Computed values

Calculations on an O atom (bonded to 3 In and 1 Ga; to 2 In and 2 Ga without the defect; 2.39 Å from the defect) at an O vacancy with one H 2.9 Å away (charge -1; as H on metal; the missing O was bonded to 2 In and 2 Ga; the metals nearest to the vacant site are Zn at 0.9 Å, In at 2.2 Å, In at 2.4 Å, Ga at 2.6 Å and Zn at 3.4 Å) in a-InGaZnO (In:Ga:Zn = 2:3:1) with HSE06 on r2SCAN geometries (remark: such values missed their lab check; a learned potential made the glass; metals trap two of the electrons, and in HSE06 such forms are almost never as stable as charge +1) yield a C_Q(¹⁷O) of -1.94 MHz.

Calculations on an O atom (bonded to 2 In and 2 Ga at 1.84 to 2.32 Å) in In-Ga-O in the amorphous phase (In:Ga at. ratio 1:2) (defect-free quenched configuration #3) with r2SCAN with semicore states (remark: such values missed their lab check; a learned potential made the glass) yield a C_Q(¹⁷O) of 1.81 MHz.

Calculations on an O atom (bonded to 3 Ga; 2.44 Å from the defect) at interstitial H (charge -1; as a hydroxyl; nearest metals Ga at 2.4 Å, Ga at 2.5 Å, Ga at 2.6 Å, Ga at 2.6 Å and Ga at 2.9 Å) in Ga₂O₃ (amorphous) with r2SCAN (remark: such values missed their lab check; a learned potential made the glass; metals trap two of the electrons; includes a lasting rearrangement of the glass) yield a C_Q(¹⁷O) of 5.88 MHz and an electric-field-gradient (EFG) asymmetry η of 0.33.

With LAK on r2SCAN geometries, we obtain for an O atom (bonded to 2 Ga and 1 Zn; 3.57 Å from the defect) at an O vacancy holding two H (charge 0; as two H on metals; the missing O was bonded to 2 Ga and 2 Zn; nearest metals Zn at 1.7 Å, Ga at 2.0 Å, Ga at 2.2 Å, Zn at 2.4 Å and Zn at 3.5 Å) in amorphous Ga-Zn oxide (Ga:Zn = 2:1) (remark: such values missed their lab check; a learned potential made the glass) a C_Q(¹⁷O) of 4.73 MHz.

Calculations on an O atom (bonded to 3 Ga; 3.54 Å from the defect) at an O vacancy holding two H (charge 0; as two H on metals; the missing O was bonded to 3 Ga; nearest metals Ga at 1.7 Å, Ga at 1.9 Å, Ga at 2.3 Å, Ga at 3.3 Å and Ga at 3.4 Å) in Ga-Zn-O in the amorphous phase (Ga:Zn at. ratio 5:1) with HSE06 on r2SCAN geometries (remark: such values missed their lab check; a learned potential made the glass) yield a C_Q(¹⁷O) of 4.67 MHz.

Calculations on an O atom (bonded to 2 Ga and 1 Zn; to 3 Ga and 1 Zn without the defect; 2.89 Å from the defect) at interstitial H (charge +1; as a hydroxyl; nearest metals Zn at 2.2 Å, Zn at 2.4 Å, In at 2.6 Å, Zn at 2.6 Å and Ga at 2.9 Å) in a-InGaZnO (In:Ga:Zn = 1:3:2) with r2SCAN (remark: such values missed their lab check; a learned potential made the glass; the sign means little, as η is near 1) yield a C_Q(¹⁷O) of -3.01 MHz and an electric-field-gradient (EFG) asymmetry η of 0.93.

With r2SCAN, we obtain for an O atom (bonded to 1 In, 1 Ga and 1 Zn; 2.78 Å from the defect) at an O vacancy holding one H (charge +1; as H on metal; the missing O was bonded to 1 In, 2 Ga and 1 Zn; nearest metals Ga at 1.8 Å, In at 2.0 Å, Ga at 2.6 Å, Zn at 3.1 Å and Ga at 3.2 Å) in amorphous In-Ga-Zn oxide (In:Ga:Zn = 3:2:1) (remark: such values missed their lab check; a learned potential made the glass) a C_Q(¹⁷O) of 5.84 MHz and an electric-field-gradient (EFG) asymmetry η of 0.15.

With LAK on r2SCAN geometries, we obtain for an O atom (neighbours Ga at 1.94 Å (which has 4 O), Zn at 2.01 Å (4 O), Zn at 2.04 Å (4 O), Ga at 2.14 Å (4 O); 2.61 Å from the defect) at an O vacancy (charge 0; the missing O was bonded to 3 Ga; nearest metals Ga at 1.6 Å, Ga at 1.7 Å, Ga at 2.4 Å, Zn at 3.0 Å and Zn at 3.4 Å) in amorphous Ga-Zn oxide (Ga:Zn = 1:1) (remark: such values missed their lab check; a learned potential made the glass) a C_Q(¹⁷O) of 1.44 MHz and an electric-field-gradient (EFG) asymmetry η of 0.32.

Calculations on an O atom (bonded to 3 Ga at 1.81 to 1.93 Å) in a-InGaZnO (In:Ga:Zn = 1:4:1) (defect-free quenched configuration #8) with LAK on r2SCAN geometries (remark: such values missed their lab check; a learned potential made the glass) yield a C_Q(¹⁷O) of 4.44 MHz.

With HSE06 on r2SCAN geometries, we obtain for an O atom (neighbours Ga at 1.80 Å (which has 4 O), Ga at 1.86 Å (4 O), Ga at 2.27 Å (4 O); 2.59 Å from the defect) at an O vacancy (charge 0; the missing O was bonded to 2 In and 1 Ga; nearest metals Ga at 1.4 Å, In at 2.0 Å, In at 2.0 Å, Ga at 3.1 Å and Zn at 3.1 Å) in InGaZnO₄ in a low-density amorphous state at 4.75 g/cm³ (remark: such values missed their lab check; a learned potential made the glass) a C_Q(¹⁷O) of 5.86 MHz and an electric-field-gradient (EFG) asymmetry η of 0.45.

With LAK on r2SCAN geometries, we obtain for an O atom (bonded to 2 In and 2 Ga; to 2 In and 1 Ga without the defect; 3.38 Å from the defect) at interstitial H (charge -1; as a hydroxyl; nearest metals Ga at 2.5 Å, In at 2.7 Å, Ga at 2.7 Å, In at 2.9 Å and Ga at 3.1 Å) in a-InGaZnO (In:Ga:Zn = 3:1:1) (remark: such values missed their lab check; a learned potential made the glass; it may ionize in a larger cell; metals trap two of the electrons, and in HSE06 such forms are almost never as stable as charge +1; includes a lasting rearrangement of the glass; the sign means little, as η is near 1) a C_Q(¹⁷O) of 3.00 MHz.

With r2SCAN with semicore states, we obtain for an O atom (bonded to 3 In at 2.12 to 2.21 Å) in In₂O₃ (amorphous) (defect-free quenched configuration #5) (remark: such values missed their lab check; a learned potential made the glass) a C_Q(¹⁷O) of -2.94 MHz.

Calculations on an O atom (bonded to 3 In and 1 Ga; 3.33 Å from the defect) at an O vacancy (charge 0; the missing O was bonded to 3 In and 1 Zn; nearest metals In at 1.7 Å, Zn at 1.8 Å, In at 2.1 Å, In at 2.6 Å and Zn at 3.5 Å) in a-InGaZnO (In:Ga:Zn = 2:1:2) with r2SCAN (remark: such values missed their lab check; a learned potential made the glass) yield a C_Q(¹⁷O) of -4.52 MHz and an electric-field-gradient (EFG) asymmetry η of 0.56.

With LAK on r2SCAN geometries, we obtain for an O atom (bonded to 1 In and 3 Zn at 1.91 to 2.08 Å) in In-Zn-O in the amorphous phase (In:Zn at. ratio 1:2) (defect-free quenched configuration #3) (remark: such values missed their lab check; a learned potential made the glass) a C_Q(¹⁷O) of 2.68 MHz.

Calculations on an O atom (bonded to 2 Ga; 2.83 Å from the defect) at an O vacancy holding one H (charge +1; as H on metal; the missing O was bonded to 1 In and 2 Ga; nearest metals Ga at 1.6 Å, Ga at 2.0 Å, In at 2.5 Å, Ga at 3.3 Å and Ga at 3.6 Å) in In-Ga-O in the amorphous phase (In:Ga at. ratio 1:5) with r2SCAN (remark: such values missed their lab check; a learned potential made the glass) yield a C_Q(¹⁷O) of -5.39 MHz and an electric-field-gradient (EFG) asymmetry η of 0.69.

Calculations on an O atom (bonded to 2 In and 2 Zn; 2.38 Å from the defect) at interstitial H (charge -1; as H on metal; nearest metals Zn at 1.6 Å, Zn at 1.9 Å, In at 2.0 Å, Zn at 2.2 Å and In at 3.4 Å) in amorphous In-Ga-Zn oxide (In:Ga:Zn = 5:1:6) with LAK on r2SCAN geometries (remark: such values missed their lab check; a learned potential made the glass; usually not the lowest form at this charge) yield a C_Q(¹⁷O) of -2.63 MHz.

With LAK on r2SCAN geometries, we obtain for an O atom (bonded to 2 In and 2 Ga at 1.89 to 2.32 Å) in In-Ga-O in the amorphous phase (In:Ga at. ratio 3:1) (defect-free quenched configuration #6) (remark: such values missed their lab check; a learned potential made the glass; the sign means little, as η is near 1) a C_Q(¹⁷O) of -2.09 MHz.

Calculations on an O atom (bonded to 3 In and 1 Ga; to 4 In and 1 Ga without the defect; 2.62 Å from the defect) at interstitial H (charge +1; as a hydroxyl; nearest metals Ga at 2.7 Å, In at 2.7 Å, In at 2.8 Å, In at 2.9 Å and In at 3.0 Å) in amorphous In-Ga-Zn oxide (In:Ga:Zn = 4:1:1) with HSE06 on r2SCAN geometries (remark: such values missed their lab check; a learned potential made the glass; includes a lasting rearrangement of the glass) yield a C_Q(¹⁷O) of 2.59 MHz.

Calculations on an O atom (bonded to 1 Ga and 3 Zn; 3.39 Å from the defect) at an O vacancy with one H 2.8 Å away (charge -1; as H on metal; the missing O was bonded to 3 Ga; the metals nearest to the vacant site are Ga at 1.5 Å, Ga at 1.6 Å, Ga at 2.5 Å, Zn at 3.3 Å and Zn at 3.7 Å) in Ga-Zn-O in the amorphous phase (Ga:Zn at. ratio 1:2) with r2SCAN (remark: such values missed their lab check; a learned potential made the glass; metals trap two of the electrons, and in HSE06 such forms are almost never as stable as charge +1) yield a C_Q(¹⁷O) of 3.51 MHz and an electric-field-gradient (EFG) asymmetry η of 0.76.

Calculations on an O atom (bonded to 2 Ga and 1 Zn; 2.92 Å from the defect) at an O vacancy (charge 0; the missing O was bonded to 4 Zn; nearest metals Zn at 1.6 Å, Zn at 1.8 Å, Zn at 1.8 Å, Zn at 2.9 Å and Zn at 3.1 Å) in a-InGaZnO (In:Ga:Zn = 1:3:6) with HSE06 on r2SCAN geometries (remark: such values missed their lab check; a learned potential made the glass) yield a C_Q(¹⁷O) of 5.67 MHz.

Calculations on an O atom (bonded to 3 In and 1 Zn; 3.29 Å from the defect) at an O vacancy (charge 0; the missing O was bonded to 3 In; nearest metals In at 1.8 Å, In at 1.9 Å, In at 2.2 Å, Zn at 3.4 Å and Zn at 3.5 Å) in In-Zn-O in the amorphous phase (In:Zn at. ratio 5:1) with r2SCAN (remark: such values missed their lab check; a learned potential made the glass; it may ionize in a larger cell; includes a lasting rearrangement of the glass) yield a C_Q(¹⁷O) of -3.11 MHz and an electric-field-gradient (EFG) asymmetry η of 0.50.

With HSE06 on r2SCAN geometries, we obtain for an O atom (bonded to 2 In and 2 Zn; 3.83 Å from the defect) at an O vacancy (charge +2; the missing O was bonded to 1 In, 1 Ga and 2 Zn; nearest metals Zn at 2.1 Å, Zn at 2.3 Å, Ga at 2.3 Å, In at 2.6 Å and Ga at 2.9 Å) in amorphous In-Ga-Zn oxide (In:Ga:Zn = 1:1:4) (remark: such values missed their lab check; a learned potential made the glass) a C_Q(¹⁷O) of -2.25 MHz.

Calculations on an O atom (bonded to 2 Ga and 1 Zn; to 2 Ga and 2 Zn without the defect; 2.68 Å from the defect) at an O vacancy holding one H (charge +1; as H on metal; the missing O was bonded to 1 Ga and 2 Zn; nearest metals Zn at 1.7 Å, Zn at 1.8 Å, Ga at 2.9 Å, Zn at 3.0 Å and Zn at 3.5 Å) in amorphous Ga-Zn oxide (Ga:Zn = 1:5) with HSE06 on r2SCAN geometries (remark: such values missed their lab check; a learned potential made the glass) yield a C_Q(¹⁷O) of 4.59 MHz.

Calculations on an O atom (neighbours Zn at 1.91 Å (which has 3 O), Zn at 1.97 Å (4 O), Zn at 2.02 Å (4 O), Zn at 2.03 Å (4 O); 2.91 Å from the defect) at an O vacancy holding one H (charge +1; as H on metal; the missing O was bonded to 1 In and 3 Zn; nearest metals Zn at 1.8 Å, Zn at 2.0 Å, In at 2.4 Å, Zn at 2.5 Å and Zn at 3.0 Å) in In-Zn-O in the amorphous phase (In:Zn at. ratio 1:3) with HSE06 on r2SCAN geometries (remark: such values missed their lab check; a learned potential made the glass) yield a C_Q(¹⁷O) of -1.92 MHz and an electric-field-gradient (EFG) asymmetry η of 0.86.